DFT results

compound & symmetry & functional & density [g/cm³] & energy above competing phases [meV/atom] \\
\hline
Co$_{3}$Fe$_{2}$GeO$_{8}$ & R3m & r2SCAN+U & 5.54 & 10 \\